First-principles data

With r2SCAN+rVV10, we obtain for tetragonal Bi2AuPr [P4/nmm] an ε′(633 nm) of -5.4 and an imaginary relative permittivity (2nk) at 633 nm of 28.

With DFT (r2SCAN), we obtain for Co3PdAl4 [P4/mmm] an ε′(633 nm) of 0.81 and an imaginary relative permittivity (2nk) at 633 nm of 13.

Calculations on cubic GaInLa2 [Fm-3m] with DFT (r2SCAN) yield an ε′(633 nm) of -1.8 and an imaginary relative permittivity (2nk) at 633 nm of 23.

With DFT (r2SCAN), we obtain for monoclinic CuCa3Si3 [C2/m] an ε′(633 nm) of 12 and an imaginary relative permittivity (2nk) at 633 nm of 13.

Calculations on orthorhombic SnGaPt4Sc2 [Amm2] with DFT (r2SCAN) yield an ε′(633 nm) of 0.75 and an imaginary relative permittivity (2nk) at 633 nm of 21.

With r2SCAN+rVV10, we obtain for SbSe2 [R-3m] an ε′(633 nm) of 8.4 and an imaginary relative permittivity (2nk) at 633 nm of 6.1.

Calculations on hexagonal Rh6MgGe4 [P-6m2] with DFT (r2SCAN) yield an ε′(633 nm) of 1.2 and an imaginary relative permittivity (2nk) at 633 nm of 18.

Calculations on Zr2V3W [R-3m] with DFT (r2SCAN) yield an ε′(633 nm) of 3.5 and an imaginary relative permittivity (2nk) at 633 nm of 35.